Calculated properties

1. SrTiF5 [C2/c], at 3 GPa: r2SCANh magnetic moment per atom 0.14 μB per atom
2. Mn3FeRu2Ni3Ga3 [Imm2]: PET-OMat-S (machine-learned potential) mean atomic volume 12.6 Å³ per atom